We ran RPBE on the Al adatom on Al/Nb-terminated D022 Al3Nb(112) (ideal bulk-truncated surface) (remark: the same calculation in r2SCAN missed its lab check on pure metals' adatoms; uses lower magnetic states in which it wasn't relaxed) and found that its migration energy barrier in the [11-1] direction is 0.17 eV, its effective diffusion barrier along [11-1], formation energy plus migration barrier, stoichiometric crystal at 300 °C is 0.93 eV, its migration energy perpendicular to [11-1] is 0.28 eV and its Ea of diffusion ⊥ [11-1], formation energy included, stoichiometric crystal at 300 °C is 1.04 eV.
When the reaction SiH2(g) + H* → SiH3* (insertion in a surface bond) at a surface Si atom on hydrogen-passivated silicon (111) surface (lateral cell area of 1.15 nm²) is calculated with rev-vdW-DF2//r²SCAN+rVV10 (remark: not checked against measurements; a structure isn't fully relaxed), the reaction energy from separated reactants to product is -2.77 eV.